First-principles data

At the r2SCAN+rVV10 level, Yb2MgB2O6 in R-3m, no. 166 shows a net spin moment of 0.0 μB/atom.

According to r²SCAN, PbLu2C in P6_3/mmc, no. 194 has a net spin moment of 0.0 μB/atom.

According to r²SCAN, EuIr3P in P4/nmm has a net spin moment of 1.2 μB/atom.

According to r2SCAN+U, Mn3O4(OH)4 in R3m (remark: the magnetic order is undecided) has a net spin moment of 0.6 μB/atom.

According to r²SCAN, Nb2ZrHfGe in I4/mmm, no. 139 has a net spin moment of 0.0 μB/atom.

According to r2SCAN+rVV10, ZnMnO4H2 in Pm, no. 6 has a net spin moment of 0.0 μB/atom.

According to r²SCAN, Mg3LaN3 in P6_3/mmc, no. 194 has a net spin moment of 0.0 μB/atom.

According to r²SCAN, Cd2Rh2Zr5Mg3 in F-43m, no. 216 has a net spin moment of 0.0 μB/atom.

According to r2SCAN+rVV10, Tl6SI4 in P4/mnc, no. 128 has a net spin moment of 0.0 μB/atom.

At the r2SCAN+U level, PbMn19O20 in I-4 shows a net spin moment of 0.1 μB/atom.

At the r2SCANh level, AlGaP2 in P-4m2, no. 115 shows a net spin moment of 0.0 μB/atom.

At the r²SCAN level, Zr3TiS6 in C2/m shows a net spin moment of 0.0 μB/atom.

According to r2SCAN+rVV10, Sn2MoTa4Ti in P-4m2, no. 115 has a net spin moment of 0.0 μB/atom.

At the PBE level, GaNaCs2As2 in Ibam, no. 72 shows a net spin moment of 0.0 μB/atom.

According to r²SCAN, SrGa2Ge2 in P-3m1 has a net spin moment of 0.0 μB/atom.

According to r²SCAN, HfLu2O4S in Cmcm, no. 63 has a net spin moment of 0.0 μB/atom.

At the r²SCAN level, Co4MnSc3 in Im-3m, no. 229 shows a net spin moment of 0.7 μB/atom.

At the PBE level, CaCO3 in P321, no. 150 shows a net spin moment of 0.0 μB/atom.

At the r²SCAN level, Mn5Fe2S8 in P-42m shows a net spin moment of 1.0 μB/atom.

At the r²SCAN level, CsNaCdO2 in C2/c shows a net spin moment of 0.0 μB/atom.

According to r²SCAN, IrRhLa2Ge2 in P-4m2, no. 115 has a net spin moment of 0.0 μB/atom.

According to r²SCAN, Zr3Ti2SiAs2 in Cmcm has a net spin moment of 0.0 μB/atom.

According to r²SCAN, SrCa2Mn2O7 in I4/mmm has a net spin moment of 0.0 μB/atom.

According to r2SCAN+U, Ni2BiAcO6 in R3, no. 146 has a net spin moment of 0.0 μB/atom.

At the PBE level, MoSrN2 in P6_3/mmc, no. 194 shows a net spin moment of 0.0 μB/atom.

At the r2SCAN+U level, Co3MgLi2O8 in C2/m, no. 12 (remark: the magnetic order is undecided) shows a net spin moment of 0.1 μB/atom.

According to r²SCAN, Lu2Pt3Sn3 in P63/mcm has a net spin moment of 0.0 μB/atom.

At the r²SCAN level, MnNi6AlH in P4mm shows a net spin moment of 0.7 μB/atom.

According to r2SCAN+rVV10, HgAgSBr in P2_12_12_1, no. 19 has a net spin moment of 0.0 μB/atom.

At the PBE level, Re2TaB in Cmcm, no. 63 shows a net spin moment of 0.0 μB/atom.

According to r²SCAN, FeMn3U2Ge4 in C2/m, no. 12 has a net spin moment of 0.8 μB/atom.

At the r²SCAN level, SnCo3GeS2 in R-3m, no. 166 shows a net spin moment of 0.1 μB/atom.